Simulation summary

Formula, Symmetry, System, Functional, Remark, Result
Au3Cu, Pm-3m, "Hf substituting for Cu, 1 in 8", DFT-PBEsol, -, average DOS within approximately ±0.4 eV of the Fermi level 0.369 states/eV per atom
Ta3MoRh2Co2, "Fmm2, #42", -, DFT (LDA), -, average DOS within approximately ±0.4 eV of the Fermi level 0.855 states/eV per atom
InGa4NAs4, "R3m, #160", -, optB86b-vdW, -, computed bandgap energy 0.00 eV
MnPd3Au2Ni6, "Pmm2, #25", -, DFT-PBEsol, doubtful, average DOS within approximately ±0.4 eV of the Fermi level 1.416 states/eV per atom; maximum atom-resolved spin moment 3.327 μ_B; mixing enthalpy with respect to Pmm2 MnPd5Ni6 and Pmm2 MnAu5Ni6 1.304 meV/atom
Sc2IrAg, "Fm-3m, #225", "Vac_Sc^{0}, 32-atom supercell", DFT-PBEsol, -, average DOS within approximately ±0.4 eV of the Fermi level 0.615 states/eV per atom
cubic Hf3N4, -, "Pt_Hf, 1/12 substitution", rev-vdW-DF2, doubtful: it includes the strain energy of another functional's geometry, ΔE_sub 7.95 eV
In3Ga3Al2N8, "C222, #21", "B_Al, 1/4 substitution", DFT-HSE06, -, computed widest DOS gap near the Fermi level EF 2.136 eV; computed energy of the lowest unoccupied state relative to the highest occupied state 2.136 eV
PdPtOCl2, "C2/c, #15", -, DFT-PBEsol, doubtful, me* 1.49 m₀